First-principles data

LDA predicts that Ba-doped Sr5Ti4O13 (Ruddlesden-Popper phase, 4 Sr replaced per 2 formula units) (lowest arrangement found, stress-free, space group Fmm2, the ideal Ruddlesden-Popper cell's axes a ≤ b, single domain at 0 K and fixed strain) (remark: the same calculation in r2SCAN+rVV10 missed its lab check; a very soft mode makes the permittivity uncertain along one axis; functionals disagree on how polar it is; the cell is polar, so this may be a frozen ferroelectric's response) has a lowest principal static permittivity of 50.3, a middle principal static permittivity of 443 and a highest principal static permittivity of 570.
GGA-PBEsol predicts that Sn-doped Sr5Ti4O13 (Ruddlesden-Popper phase, 2 Ti replaced per 2 formula units) (lowest arrangement found, stress-free, space group Cc, the ideal Ruddlesden-Popper cell's axes a ≤ b, single domain at 0 K and fixed strain) (remark: the same calculation in r2SCAN+rVV10 missed its lab check; functionals disagree over twofold along one direction; functionals disagree on whether it's polar; the cell is polar, so this may be a frozen ferroelectric's response) has a lowest principal static permittivity of 28.2, a middle principal static permittivity of 131 and a highest principal static permittivity of 153.
GGA-PBEsol gives perovskite-phase BaTiO3 with 1 scandium and 1 niobium co-substituted for titanium in every 8 formula units (Cm symmetry, lowest in energy of the configurations tested, zero-stress cell, axes a_pc ≤ b_pc ≤ c_pc, single domain at constant strain and 0 K) (remark: the same calculation in r2SCAN+rVV10 missed its lab check; the cell is polar, so this may be a frozen ferroelectric's response) a lowest principal static permittivity of 31.9, a middle principal static permittivity of 74.4 and a highest principal static permittivity of 90.6.
r2SCAN+rVV10 with PBEsol's Born charges and ε∞ predicts that Be-substituted rocksalt MgO (8 Be_Mg per 16-f.u. cell) (one SQS supercell relaxed to zero stress, P1 symmetry, a_pc ≤ b_pc ≤ c_pc, monodomain, fixed-strain response at T = 0 K) (remark: this method missed its lab check; the rock-salt cell is probably only metastable; the rock-salt cell is far from its ideal form; r2SCAN+rVV10 misses the rise in permittivity seen in real (Be,Mg)O films) has a lowest principal static permittivity of 8.05 and a highest principal static permittivity of 9.72.
LDA predicts that Be-substituted rocksalt CaO (8 Be_Ca per 16-f.u. cell) (one SQS supercell relaxed to zero stress, P1 symmetry, a_pc ≤ b_pc ≤ c_pc, monodomain, fixed-strain response at T = 0 K) (remark: the same calculation in r2SCAN+rVV10 missed its lab check; the rock-salt cell is probably only metastable; the rock-salt cell is partly reconstructed) has a lowest principal static permittivity of 8.49, a middle principal static permittivity of 9.77 and a highest principal static permittivity of 11.9.
LDA gives perovskite (SrTiO3)_8 containing 4 Sr-site Ca and 4 Ti-site Zr (one SQS supercell relaxed to zero stress, P1 symmetry, a_pc ≤ b_pc ≤ c_pc, monodomain, fixed-strain response at T = 0 K) (remark: the same calculation in r2SCAN+rVV10 missed its lab check; the perovskite cell's tilts and polarity may come from its cation order; the cell is polar, so this may be a frozen ferroelectric's response; omits the quantum motion that keeps real SrTiO3 non-polar) a lowest principal static permittivity of 48.2, a middle principal static permittivity of 49.2 and a highest principal static permittivity of 105.
GGA-PBEsol predicts that perovskite CaTiO3 with 1 Sr for Ca and 1 Zr for Ti in 8 formula units (one quasi-random cell, stress-free, space group P1, pseudocubic axes a ≤ b ≤ c, single domain at 0 K and fixed strain) (remark: the same calculation in r2SCAN+rVV10 missed its lab check; the perovskite cell's tilts and polarity may come from its cation order; the cell is polar, so this may be a frozen ferroelectric's response; r2SCAN+rVV10 overestimates undoped CaTiO3's permittivity) has a lowest principal static permittivity of 101, a middle principal static permittivity of 137 and a highest principal static permittivity of 168.
GGA-PBEsol gives perovskite-phase SrZrO3 with 1 zinc and 2 tantalum co-substituted for zirconium in every 8 formula units (lowest-energy configuration found, zero stress, SG P-1, pseudocubic a ≤ b ≤ c, single-domain, 0 K, strain held fixed) (remark: the same calculation in r2SCAN+rVV10 missed its lab check) a lowest principal static permittivity of 36.3, a middle principal static permittivity of 39.0 and a highest principal static permittivity of 50.8.
r2SCAN+rVV10 with PBEsol's Born charges and ε∞ predicts that perovskite (SrTiO3)_8 containing 2 Sr-site Na and 2 Ti-site Ta (single SQS realization, stress-free, space group Cm, pseudocubic a ≤ b ≤ c, single-domain, 0 K, fixed-strain (clamped) response) (remark: this method missed its lab check; a very soft mode makes the permittivity uncertain along one axis; the cell is polar, so this may be a frozen ferroelectric's response; its force constants are noisier than usual; omits the quantum motion that keeps real SrTiO3 non-polar) has a lowest principal static permittivity of 60.5, a middle principal static permittivity of 81.9 and a highest principal static permittivity of 129.
r2SCAN+rVV10 with PBEsol's Born charges and ε∞ gives TiO2 in the rutile structure with Dy on 1 of the Ti sites and F on 1 of the O sites in 16 formula units (T = 0 K, single domain, strain fixed at the zero-stress geometry, most favorable configuration found, SG Cm, ideal rutile cell axes, a ≤ b) (remark: this method missed its lab check; the rutile cell can't hold a distortion that may lower it; the cell is polar, so this may be a frozen ferroelectric's response; undoped rutile TiO2 comes out much too soft) a lowest principal static permittivity of 45.8, a middle principal static permittivity of 232 and a highest principal static permittivity of 238.
GGA-PBEsol gives perovskite SrZrO3 with 2 Na substituting for Sr and 1 O vacancy per 8 formula units (most favorable arrangement found, cell and ions relaxed, space group Pm, pseudo-cubic axes with a ≤ b ≤ c, monodomain fixed-strain response at 0 K) (remark: the same calculation in r2SCAN+rVV10 missed its lab check; the cell is polar, so this may be a frozen ferroelectric's response) a lowest principal static permittivity of 29.7, a middle principal static permittivity of 37.7 and a highest principal static permittivity of 38.3.
r2SCAN+rVV10 with PBEsol's Born charges and ε∞ predicts that a (111) superlattice composed of the perovskites CaTiO3 and CaZrO3 (2 and 2 cation planes in turn, stress-free, space group Pc, pseudocubic axes a ≤ b ≤ c, single domain at 0 K and fixed strain) (remark: this method missed its lab check; r2SCAN+rVV10 overestimates undoped CaTiO3's permittivity) has a lowest principal static permittivity of 65.8, a middle principal static permittivity of 85.3 and a highest principal static permittivity of 94.7.
r2SCAN+rVV10 with PBEsol's Born charges and ε∞ gives Ruddlesden-Popper Sr4Ti3O10 with 2 La for Sr and 2 Na for Sr in 2 formula units (lowest arrangement found, stress-free, space group Pc, the ideal Ruddlesden-Popper cell's axes a ≤ b, single domain at 0 K and fixed strain) (remark: this method missed its lab check; the Ruddlesden-Popper cell can't hold tilts that may lower it; the cell is polar, so this may be a frozen ferroelectric's response; its symmetry isn't settled; its force constants are noisier than usual) a lowest principal static permittivity of 19.2, a middle principal static permittivity of 91.7 and a highest principal static permittivity of 105.